r²SCAN predicts that an O atom (bonded to 1 In and 2 Ga; 2.80 Å from the defect) at interstitial H (charge -1; as a hydroxyl; nearest metals Ga at 2.4 Å, In at 2.6 Å, In at 2.6 Å, In at 2.6 Å and In at 2.9 Å) in amorphous In-Ga-Zn oxide (In:Ga:Zn = 2:2:1) (remark: such values missed their lab check; a learned potential made the glass; it may ionize in a larger cell; metals trap two of the electrons, and in HSE06 such forms are almost never as stable as charge +1) has a quadrupole coupling C_Q of ¹⁷O of 4.74 MHz and a field-gradient asymmetry η of 0.59.
LAK on r2SCAN geometries predicts that an O atom (bonded to 1 In, 1 Ga and 1 Zn; 3.12 Å from the defect) at an O vacancy holding one H (charge +1; as H on metal; the missing O was bonded to 1 In, 1 Ga and 2 Zn; nearest metals Ga at 1.7 Å, Zn at 2.1 Å, Zn at 2.3 Å, In at 2.8 Å and Ga at 3.5 Å) in a-InGaZnO (In:Ga:Zn = 1:3:2) (remark: such values missed their lab check; a learned potential made the glass) has a quadrupole coupling C_Q of ¹⁷O of 4.96 MHz.
HSE06 on r2SCAN geometries gives an O atom (bonded to 1 Ga and 3 Zn; 3.41 Å from the defect) at an O vacancy (charge 0; the missing O was bonded to 1 Ga and 3 Zn; nearest metals Zn at 1.4 Å, Zn at 1.6 Å, Zn at 2.0 Å, Ga at 2.5 Å and Zn at 2.9 Å) in amorphous In-Ga-Zn oxide (In:Ga:Zn = 1:3:6) (remark: such values missed their lab check; a learned potential made the glass) a quadrupole coupling C_Q of ¹⁷O of -2.27 MHz.
r²SCAN gives an O atom (neighbours Zn at 1.92 Å (which has 4 O), In at 2.07 Å (5 O), In at 2.10 Å (6 O), In at 2.42 Å (6 O); 1.86 Å from the defect) at an O vacancy (charge +2; the missing O was bonded to 3 In and 1 Zn; nearest metals Zn at 1.9 Å, In at 2.3 Å, In at 2.6 Å, In at 2.7 Å and In at 3.2 Å) in amorphous In-Zn oxide (In:Zn = 2:1) (remark: such values missed their lab check; a learned potential made the glass) a quadrupole coupling C_Q of ¹⁷O of -1.57 MHz and a field-gradient asymmetry η of 0.53.
r2SCAN with semicore states gives an O atom (bonded to 2 In, 1 Ga and 1 Zn at 2.02 to 2.34 Å) in a-InGaZnO (In:Ga:Zn = 2:1:1) (defect-free, quenched sample 6) (remark: such values missed their lab check; a learned potential made the glass) a quadrupole coupling C_Q of ¹⁷O of 2.49 MHz.
LAK on r2SCAN geometries predicts that an O atom (bonded to 1 In and 2 Ga; 3.52 Å from the defect) at an O vacancy holding one H (charge +1; as H on metal; the missing O was bonded to 1 In and 2 Ga; nearest metals Ga at 1.9 Å, In at 2.0 Å, Ga at 2.9 Å, In at 3.1 Å and Zn at 3.3 Å) in a-InGaZnO (In:Ga:Zn = 1:2:1) (remark: such values missed their lab check; a learned potential made the glass; includes a lasting rearrangement of the glass) has a quadrupole coupling C_Q of ¹⁷O of 3.33 MHz.
LAK on r2SCAN geometries gives an O atom (bonded to 2 In and 1 Ga; 3.78 Å from the defect) at an O vacancy holding one H (charge -1; as H on metal; the missing O was bonded to 4 In; nearest metals In at 1.9 Å, In at 2.0 Å, In at 2.5 Å, In at 2.7 Å and Ga at 3.6 Å) in amorphous InGaZnO4 of low density (5.53 g/cm³) (remark: such values missed their lab check; a learned potential made the glass; metals trap two of the electrons, and in HSE06 such forms are almost never as stable as charge +1; includes a lasting rearrangement of the glass) a quadrupole coupling C_Q of ¹⁷O of 4.62 MHz.
r²SCAN gives an O atom (bonded to 1 In and 3 Zn at 1.87 to 2.31 Å) in a-InGaZnO (In:Ga:Zn = 2:1:3) (defect-free, quenched sample 1) (remark: such values missed their lab check; a learned potential made the glass) a quadrupole coupling C_Q of ¹⁷O of 2.28 MHz and a field-gradient asymmetry η of 0.58.
LAK on r2SCAN geometries gives an O atom (bonded to 1 In and 3 Zn at 1.96 to 2.13 Å) (the lower in coupling of 2 such) in indium zinc oxide (amorphous, 1 In per 5 Zn) (defect-free, quenched sample 2) (remark: such values missed their lab check; a learned potential made the glass) a quadrupole coupling C_Q of ¹⁷O of -2.46 MHz.
r2SCAN with semicore states gives an O atom (bonded to 1 In, 1 Ga and 1 Zn at 1.86 to 2.07 Å) in a-InGaZnO (In:Ga:Zn = 10:1:1) (defect-free, quenched sample 4) (remark: such values missed their lab check; a learned potential made the glass) a quadrupole coupling C_Q of ¹⁷O of 5.54 MHz.
r²SCAN gives an O atom (bonded to 2 Ga and 1 Zn; to 2 Ga and 2 Zn without the defect; 3.69 Å from the defect) at an O vacancy (charge +2; the missing O was bonded to 1 In, 1 Ga and 2 Zn; nearest metals Ga at 2.0 Å, Zn at 2.1 Å, Zn at 2.6 Å, In at 2.7 Å and Zn at 3.2 Å) in a-InGaZnO (In:Ga:Zn = 1:1:4) (remark: such values missed their lab check; a learned potential made the glass; includes a lasting rearrangement of the glass) a quadrupole coupling C_Q of ¹⁷O of 4.87 MHz and a field-gradient asymmetry η of 0.42.
LAK on r2SCAN geometries gives an O atom (bonded to 3 In and 1 Zn; to 2 In and 1 Zn without the defect; 3.62 Å from the defect) at interstitial H (charge -1; as a hydroxyl; nearest metals In at 2.6 Å, In at 2.6 Å, Zn at 2.7 Å, In at 2.7 Å and Zn at 2.7 Å) in indium zinc oxide (amorphous, 1 In per 1 Zn) (remark: such values missed their lab check; a learned potential made the glass; the structure isn't a minimum in HSE06; it may ionize in a larger cell; metals trap two of the electrons, and in HSE06 such forms are almost never as stable as charge +1; includes a lasting rearrangement of the glass; the sign means little, as η is near 1) a quadrupole coupling C_Q of ¹⁷O of 2.40 MHz.
LAK on r2SCAN geometries gives an O atom (bonded to 4 Ga at 1.85 to 2.12 Å) in amorphous Ga2O3 (defect-free, quenched sample 2) (remark: such values missed their lab check; a learned potential made the glass) a quadrupole coupling C_Q of ¹⁷O of -2.08 MHz.
LAK on r2SCAN geometries predicts that an O atom (bonded to 2 Ga and 1 Zn; 3.37 Å from the defect) at an O vacancy holding one H (charge -1; as H on metal; the missing O was bonded to 1 In and 2 Ga; nearest metals Ga at 2.0 Å, In at 2.1 Å, Ga at 2.2 Å, Ga at 2.6 Å and Ga at 3.4 Å) in a-InGaZnO (In:Ga:Zn = 2:3:1) (remark: such values missed their lab check; a learned potential made the glass; it may ionize in a larger cell; metals trap two of the electrons, and in HSE06 such forms are almost never as stable as charge +1) has a quadrupole coupling C_Q of ¹⁷O of 3.89 MHz.
HSE06 on r2SCAN geometries predicts that an O atom (bonded to 1 Ga and 2 Zn at 1.81 to 1.94 Å) (the lower in coupling of 2 such) in amorphous Ga-Zn oxide (Ga:Zn = 1:2) (defect-free, quenched sample 1) (remark: such values missed their lab check; a learned potential made the glass; the sign means little, as η is near 1) has a quadrupole coupling C_Q of ¹⁷O of -4.37 MHz.
LAK on r2SCAN geometries predicts that an O atom (bonded to 2 Ga and 1 Zn; 2.45 Å from the defect) at an O vacancy (charge 0; the missing O was bonded to 3 Ga; nearest metals Ga at 1.4 Å, Ga at 1.6 Å, Ga at 2.1 Å, Ga at 2.8 Å and Ga at 3.4 Å) in a-InGaZnO (In:Ga:Zn = 1:4:1) (remark: such values missed their lab check; a learned potential made the glass) has a quadrupole coupling C_Q of ¹⁷O of 4.75 MHz.
LAK on r2SCAN geometries predicts that an O atom (bonded to 2 In and 2 Ga; 2.41 Å from the defect) at an O vacancy (charge 0; the missing O was bonded to 1 In and 3 Ga; nearest metals Ga at 1.3 Å, In at 2.2 Å, Ga at 2.4 Å, Ga at 3.0 Å and In at 3.5 Å) in amorphous In-Ga oxide (In:Ga = 1:5) (remark: such values missed their lab check; a learned potential made the glass) has a quadrupole coupling C_Q of ¹⁷O of -2.16 MHz.
LAK on r2SCAN geometries gives an O atom (bonded to 2 In and 2 Zn; 3.13 Å from the defect) at interstitial H (charge -1; as H on metal; nearest metals Zn at 1.6 Å, In at 1.9 Å, Zn at 2.7 Å, Zn at 2.8 Å and Zn at 2.8 Å) in indium zinc oxide (amorphous, 1 In per 2 Zn) (remark: such values missed their lab check; a learned potential made the glass; the structure isn't a minimum in HSE06; usually not the lowest form at this charge) a quadrupole coupling C_Q of ¹⁷O of -2.98 MHz.
r2SCAN with semicore states predicts that an O atom (bonded to 3 In at 2.06 to 2.24 Å) in amorphous In-Zn oxide (In:Zn = 5:1) (defect-free, quenched sample 1) (remark: such values missed their lab check; a learned potential made the glass) has a quadrupole coupling C_Q of ¹⁷O of 5.36 MHz.
r²SCAN predicts that an O atom (bonded to 1 Ga and 3 Zn; 3.20 Å from the defect) at an O vacancy holding one H (charge -1; as H on metal; the missing O was bonded to 1 Ga and 2 Zn; nearest metals Zn at 1.8 Å, Zn at 2.1 Å, Zn at 2.7 Å, Zn at 2.7 Å and Ga at 2.9 Å) in gallium zinc oxide (amorphous, 1 Ga per 5 Zn) (remark: such values missed their lab check; a learned potential made the glass; metals trap two of the electrons, and in HSE06 such forms are almost never as stable as charge +1) has a quadrupole coupling C_Q of ¹⁷O of -3.33 MHz and a field-gradient asymmetry η of 0.47.
r²SCAN predicts that an O atom (bonded to 1 In, 1 Ga and 2 Zn; 3.51 Å from the defect) at an O vacancy (charge +2; the missing O was bonded to 1 Ga and 2 Zn; nearest metals Zn at 2.4 Å, Zn at 2.5 Å, Ga at 2.7 Å, In at 2.9 Å and Ga at 3.4 Å) in amorphous In-Ga-Zn oxide (In:Ga:Zn = 5:1:3) (remark: such values missed their lab check; a learned potential made the glass) has a quadrupole coupling C_Q of ¹⁷O of -4.02 MHz and a field-gradient asymmetry η of 0.47.
r²SCAN predicts that an O atom (bonded to 4 In; 2.56 Å from the defect) at interstitial H (charge -1; as H on metal; nearest metals In at 1.8 Å, In at 1.9 Å, Zn at 3.1 Å, In at 3.3 Å and Ga at 3.3 Å) in a-InGaZnO (In:Ga:Zn = 4:1:1) (remark: such values missed their lab check; a learned potential made the glass; usually not the lowest form at this charge) has a quadrupole coupling C_Q of ¹⁷O of -2.52 MHz and a field-gradient asymmetry η of 0.69.
LAK on r2SCAN geometries predicts that an O atom (bonded to 3 In at 2.08 to 2.19 Å) in amorphous In₂O₃ (defect-free, quenched sample 2) (remark: such values missed their lab check; a learned potential made the glass) has a quadrupole coupling C_Q of ¹⁷O of 5.38 MHz.
HSE06 on r2SCAN geometries gives an O atom (bonded to 1 In and 3 Zn; 2.82 Å from the defect) at an O vacancy (charge 0; the missing O was bonded to 1 In and 3 Zn; nearest metals Zn at 1.7 Å, In at 1.9 Å, Zn at 1.9 Å, Zn at 2.2 Å and Zn at 3.0 Å) in indium zinc oxide (amorphous, 1 In per 3 Zn) (remark: such values missed their lab check; a learned potential made the glass; it may ionize in a larger cell) a quadrupole coupling C_Q of ¹⁷O of 3.19 MHz.
LAK on r2SCAN geometries predicts that an O atom (bonded to 2 Ga and 2 Zn; 2.89 Å from the defect) at an O vacancy holding one H (charge -1; as H on metal; the missing O was bonded to 2 Ga and 2 Zn; nearest metals Zn at 1.9 Å, Ga at 2.1 Å, Ga at 2.1 Å, Zn at 2.2 Å and Zn at 3.2 Å) in gallium zinc oxide (amorphous, 1 Ga per 1 Zn) (remark: such values missed their lab check; a learned potential made the glass; metals trap two of the electrons, and in HSE06 such forms are almost never as stable as charge +1; the sign means little, as η is near 1) has a quadrupole coupling C_Q of ¹⁷O of -3.08 MHz.
r²SCAN gives an O atom (bonded to 1 Ga and 3 Zn at 1.97 to 2.03 Å) in a-InGaZnO (In:Ga:Zn = 3:1:2) (defect-free, quenched sample 3) (remark: such values missed their lab check; a learned potential made the glass) a quadrupole coupling C_Q of ¹⁷O of -2.59 MHz and a field-gradient asymmetry η of 0.26.
r²SCAN predicts that an O atom (bonded to 2 In and 2 Ga; to 1 In and 2 Ga without the defect; 2.88 Å from the defect) at interstitial H (charge -1; as a hydroxyl; nearest metals In at 2.6 Å, Ga at 2.6 Å, In at 2.8 Å, In at 2.8 Å and In at 3.1 Å) in indium gallium oxide (amorphous, 3 In per 1 Ga) (remark: such values missed their lab check; a learned potential made the glass; it may ionize in a larger cell; metals trap two of the electrons, and in HSE06 such forms are almost never as stable as charge +1; includes a lasting rearrangement of the glass) has a quadrupole coupling C_Q of ¹⁷O of -1.91 MHz and a field-gradient asymmetry η of 0.70.
LAK on r2SCAN geometries predicts that an O atom (bonded to 2 In and 2 Zn; 3.87 Å from the defect) at interstitial H (charge -1; as a hydroxyl; nearest metals In at 2.5 Å, Zn at 2.7 Å, In at 2.7 Å, In at 2.8 Å and Zn at 3.1 Å) in amorphous In-Ga-Zn oxide (In:Ga:Zn = 3:1:1) (remark: such values missed their lab check; a learned potential made the glass; it may ionize in a larger cell; metals trap two of the electrons, and in HSE06 such forms are almost never as stable as charge +1) has a quadrupole coupling C_Q of ¹⁷O of 2.50 MHz.
LAK on r2SCAN geometries predicts that an O atom (bonded to 3 Ga; 2.78 Å from the defect) at an O vacancy holding two H (charge 0; as two H on metals; the missing O was bonded to 3 Ga; nearest metals Ga at 1.9 Å, Ga at 2.0 Å, Ga at 2.4 Å, Ga at 3.3 Å and Ga at 3.4 Å) in amorphous Ga-Zn oxide (Ga:Zn = 2:1) (remark: such values missed their lab check; a learned potential made the glass) has a quadrupole coupling C_Q of ¹⁷O of 5.39 MHz.
LAK on r2SCAN geometries gives an O atom (neighbours Zn at 1.91 Å (which has 3 O), Ga at 2.00 Å (5 O), In at 2.20 Å (7 O), In at 2.55 Å (5 O); 2.71 Å from the defect) at an O vacancy holding one H (charge -1; as H on metal; the missing O was bonded to 3 In; nearest metals In at 1.9 Å, In at 2.2 Å, In at 2.4 Å, In at 2.5 Å and Ga at 3.6 Å) in a-InGaZnO (In:Ga:Zn = 5:1:6) (remark: such values missed their lab check; a learned potential made the glass; it may ionize in a larger cell; metals trap two of the electrons, and in HSE06 such forms are almost never as stable as charge +1; includes a lasting rearrangement of the glass) a quadrupole coupling C_Q of ¹⁷O of -1.91 MHz and a field-gradient asymmetry η of 0.51.
HSE06 on r2SCAN geometries gives an O atom (bonded to 3 In and 1 Zn; 2.69 Å from the defect) at an O vacancy holding one H (charge -1; as H on metal; the missing O was bonded to 1 In, 1 Ga and 1 Zn; nearest metals Ga at 1.9 Å, Zn at 1.9 Å, In at 2.2 Å, In at 3.5 Å and Ga at 3.5 Å) in a-InGaZnO (In:Ga:Zn = 2:1:2) (remark: such values missed their lab check; a learned potential made the glass; it may ionize in a larger cell; metals trap two of the electrons, and in HSE06 such forms are almost never as stable as charge +1) a quadrupole coupling C_Q of ¹⁷O of 1.74 MHz.